Calculations on the oxidation of the germanium model compound GeF3–GeH3 at its Ge–Ge bond with AcOOH in water (3 further explicit waters, etchant at 1 mol/L, multistep oxidation) with PBE0-D3(BJ)/SMD//B3LYP-D4 (remark: this method missed its lab check; in ωB97M-V/SMD it lies below a neighboring minimum, so is no barrier from that side) yield a G_rel of the 2nd TS (H transfer, 25 °C, reference: reactants at infinite separation) of 22.1 kJ/mol. With ωB97M-V/C-PCM//B3LYP-D4, we obtain for In–P oxidation by Br2(aq) in InP modeled as the InCl2(H2O)-PH2 cluster (3 further explicit waters, etchant at 1 mol/L, multistep oxidation) (remark: this method missed its lab check; the vibrations don't confirm a saddle; includes the metal's uptake of water; the metal may hold too few waters) a ΔG(isolated reactants → transition state 2) for cleavage of the In–P bond at 25 °C of -155.2 kJ/mol.